Computed values

We ran r2SCAN+rVV10 on an isolated Pt adatom on W(110) under 1.5% biaxial compressive strain and found that its distance to the nearest W atom (at the easiest hop's saddle) is 2.47 Å, its height above the clean surface's outermost atom (at the easiest hop's saddle) is 2.03 Å, its Bader charge (at the easiest hop's saddle) is -0.74 e and its magnitude of its Hirshfeld spin moment (at the easiest hop's saddle) is 0.00 μB.